wurtzite carborundum, -1.2% biaxial strain parallel to (10-10) by GFN1-xTB (tight binding) => hole effective mass (harmonic mean over directions) 1.095 m_e, energy relative to the unstrained structure 4.791 meV per atom, mean in-plane normal stress in the tension-positive convention -5.722 GPa; vs measured: unstrained SiC (6H, P63mc): hole mass = 1 m_e
CsO (Immm), +1% uniaxial strain along [001] by PBE => hole effective mass (harmonic mean over directions) 2.011 m_e